DFT results

At the optB88-vdW//r2SCAN+rVV10 level, the reaction Ru(tmm)(CO)3 → Ru(tmm)(CO)2* + CO* (Ru(tmm)(CO)3 = tricarbonyl(trimethylenemethane)ruthenium) at a full inhibitor layer of acetic acid (bound by AcOH → C2H3O* + O* + ½ H2; 3.9 per nm²), less one molecule per cell, on bare Mo(110) (1.54 nm² cell) (remark: not checked against measurements; the inhibitors move aside, over an unknown barrier) shows a reaction energy (from the separated reactants to the adsorbed products) of -0.90 eV.
At the optB88-vdW//r2SCAN+rVV10 level, the reaction Ru(tmm)(CO)3 → C7H5O3Ru* + H* (by C-H scission; Ru(tmm)(CO)3 = tricarbonyl(trimethylenemethane)ruthenium) at a full inhibitor layer of ethanol (bound by EtOH → C2H5O* + ½ H2; 5.7 per nm²) on bare (0001) face of ruthenium (1.57 nm² cell) (remark: not checked against measurements; the inhibitors move aside, over an unknown barrier) shows a reaction energy (from the separated reactants to the adsorbed products) of 0.33 eV.
According to r2SCAN+rVV10, the reaction Mo(CO)6 → Mo(CO)5* + CO at a full inhibitor layer of butylphosphonic acid (bound by BuPO3H2 + OH* → PC4H10O3* + H2O; 3.4 per nm²) on amorphous SiO<sub>2</sub> surface with an OH density of 4.1 nm⁻² (1.45 nm² cell) (remark: not checked against measurements; one patch of a glass that a learned potential made; the slab has a lower form) has a reaction energy (from the separated reactants to the adsorbed products) of 1.60 eV and a reaction energy (from the separated reactants to the separated products) of 1.83 eV.